Calculated properties

tetragonal LiMg$_{4}$RhF$_{12}$ (100) surface (I4$_{1}$md) / r²SCAN / surface energy: 0.82 J/m²
ReAu5Bi3Sb9 (P-3), (11-20) surface / r²SCAN / surface energy: 0.57 J/m²
In2GaAlSb4 (I-4), (110) surface / r²SCAN / surface energy: 0.52 J/m²
trigonal LiGaSe$_{2}$ (0001) surface (P3m1) / r²SCAN+rVV10 (remark: may be polar) / surface energy: 0.24 J/m²
ZnIn4Al2SiP8 (P2), (10-1) surface / r²SCAN+rVV10 (remark: may be polar) / surface energy: 1.00 J/m²
rhombohedral Bi$_{3}$B$_{4}$Br$_{5}$ (3$\bar{2}$$\bar{1}$2) surface (R3) / r²SCAN+rVV10 (remark: perhaps lowered by a distortion) / surface energy: 0.22 J/m²
Sn2B2O7 (C2/m), (010) surface / r²SCAN / surface energy: 1.04 J/m²
monoclinic LiY$_{2}$SbO$_{6}$ (011) surface (P2$_{1}$/c) / r²SCAN / surface energy: 1.16 J/m²
tetragonal Ni$_{5}$Pt$_{3}$ (112) surface (P4/mmm) / r²SCAN / surface energy: 1.77 J/m²
trigonal Li$_{12}$Pt$_{9}$Al$_{26}$Si (10$\bar{1}$0) surface (P$\bar{3}$m1) / r²SCAN+rVV10 / surface energy: 1.21 J/m²
triclinic CoAlGeO$_{5}$ (010) surface (P$\bar{1}$), no spin / r²SCAN / surface energy: 1.43 J/m²
tetragonal Ag$_{5}$Bi$_{4}$Se$_{4}$S$_{5}$ (001) surface (I4/mmm) / r²SCAN+rVV10 / surface energy: 0.53 J/m²
cubic Ba$_{3}$Sc$_{2}$Te$_{2}$O$_{12}$ (310) surface (Pn$\bar{3}$m) / r²SCAN (remark: may be polar) / surface energy: 1.23 J/m²
orthorhombic Cu$_{3}$VSe$_{4}$ (110) surface (Pmn2$_{1}$) / r²SCAN / surface energy: 0.31 J/m²
monoclinic Na$_{10}$LiAl$_{11}$O$_{22}$ (041) surface (Cm) / r²SCAN (remark: may be polar) / surface energy: 1.44 J/m²
hexagonal Mn$_{3}$Fe$_{2}$Ge$_{3}$ (10$\bar{1}$0) surface (P6$_{3}$/mcm) / r²SCAN / surface energy: 1.31 J/m²
monoclinic CuGaTeSe (110) surface (Cc) / r²SCAN+rVV10 / surface energy: 0.57 J/m²
monoclinic KCu$_{2}$PaSe$_{4}$ (001) surface (C2/m) / r²SCAN (remark: may be polar) / surface energy: 0.40 J/m²
cubic KBa$_{7}$Sc$_{4}$Nb$_{4}$O$_{24}$ (210) surface (P$\bar{4}$3m) / GGA-PBEsol / surface energy: 1.25 J/m²
tetragonal Li$_{2}$CuGa$_{4}$ (110) surface (P4/mmm) / r²SCAN / surface energy: 0.74 J/m²
Ba2CuP2 (C2/m), (20-1) surface / r²SCAN+rVV10 / surface energy: 0.54 J/m²
triclinic (NH$_{4}$)$_{3}$RbSn$_{4}$Cl$_{12}$ (100) surface (P1) / r²SCAN / surface energy: 0.14 J/m²
Ca2Bi2O7 (Imma), (121) surface / r²SCAN (remark: may be polar) / surface energy: 0.98 J/m²
VO2(OH) (P-1), (121) surface / r²SCAN+U+rVV10 (remark: perhaps lowered by a distortion) / surface energy: 0.46 J/m²
Zr4Pt2C3 (P-3m1), (0001) surface / r²SCAN / surface energy: 0.96 J/m²
monoclinic Sc$_{8}$ThGe$_{2}$S$_{8}$ (131) surface (C2) / r²SCAN / surface energy: 0.84 J/m²
rock-salt CaSe (Fm-3m), (100) surface / r²SCAN / surface energy: 0.45 J/m²
cubic NiGa$_{2}$ (110) surface (Im$\bar{3}$m), no spin / r²SCAN / surface energy: 1.18 J/m²
cubic BaTa$_{2}$O$_{6}$ (100) surface (Fm$\bar{3}$m) / r²SCAN (remark: may be polar) / surface energy: 1.06 J/m²
monoclinic Zr$_{2}$GeSeS$_{4}$ (10$\bar{2}$) surface (P2$_{1}$/m) / r²SCAN / surface energy: 0.08 J/m²
orthorhombic TlPSeS$_{2}$ (011) surface (Immm) / r²SCAN+rVV10 / surface energy: 0.23 J/m²
monoclinic KLiAgSbSe$_{2}$S$_{2}$ (001) surface (C2) / r²SCAN+rVV10 / surface energy: 0.34 J/m²